DFT results

We ran DFT (LDA) on tetragonal SrCu2Sb2 (P4/nmm, No. 129) (remark: doubtful: it includes the strain energy of another functional's geometry) and found that its enthalpy of formation is -0.46 eV per atom.
When the (001) surface of low cristobalite (SiO2) (5.3 Å thin film) is calculated with rigid-ion Morse (force field), the E_surf is 2.30 J/m2. In the lab, SiO2 (phase not stated) shows a mean surface energy of 0.3 J/m².
We ran DFT-HSE06 on rhombohedral B2Al3P4As (R3m, No. 160) and found that its calculated largest gap near EF is 1.185 eV and its calculated energy of the lowest unoccupied state relative to the highest occupied state is 1.185 eV.
We ran DFT-PBE on rhombohedral Li2NbBiO6 (R3, No. 146) and found that its a-axis length is 5.404 angstrom and its lattice constant c is 14.59 angstrom.